Computed values

| formula | case | theory | remark | result |
|---|---|---|---|---|
| Be-substituted Pbca HfO$_{2}$ (antipolar orthorhombic), Be/(all cations) = 3.12%, compensating O vacancy site fraction = 1.56% | in-plane lattice fixed to the polar phase's (111) plane at 0% biaxial strain, most stable orientation of this phase, one Hf$_{31}$BeO$_{63}$ special quasirandom structure | r²SCAN+rVV10 | - | effective coordination number of Be 3.0; mean Be bond length 1.574 Å; effective coordination number of Hf 6.7; mean Hf bond length 2.131 Å; effective coordination number of O 3.3; mean O bond length 2.105 Å |
| gas-phase protolysis Rh(C2H4)2(acac) + N2H4 → Rh(NH2NH)(C2H4)2 + Hacac | Hacac: acetylacetone (enol), acac: acetylacetonate | r²SCAN-D4//ωB97X-D3(BJ) | the same calculation in ωB97M-V missed its lab check on activation energies; the saddle lies below the separated products; a lower saddle may exist | ΔH‡ (298 K, singlet path, vs. separated reactants) 77.3 kJ/mol |
| short-circuited Pt(111)/Hf$_{0.5}$Zr$_{0.5}$O$_{2}$(111)/Pt(111) capacitor with the film in the ferroelectric Pca2_1 phase | 6 cation planes thick, ordered alloy, fcc Pt strained to fit the film, abrupt single-domain model, polarization counted from cubic fluorite, with 1/2 O removed for each outermost cation at its top interface | PBEsol on r²SCAN+rVV10 geometries | not checked against measurements; an electrode reconstructed | ΔΦ$_{Bn}$ (mean of top and bottom interfaces, up minus down polarization) 0.06 eV; E$_{up}$ − E$_{down}$ per unit area 0.06 J/m² |
| gaseous YEtCl2 | name: dichloro(ethyl)yttrium | binary-encounter-Bethe (BEB) theory on G0W0 levels//ωB97X-D3(BJ) | not checked against measurements | total ionization cross section at an incident electron energy of 70 eV 17.7 Å²; total ionization cross section at an incident electron energy of 100 eV 16.9 Å²; total ionization cross section at an incident electron energy of 200 eV 13.1 Å²; total ionization cross section at an incident electron energy of 500 eV 7.49 Å²; total ionization cross section at an incident electron energy of 1000 eV 4.49 Å² |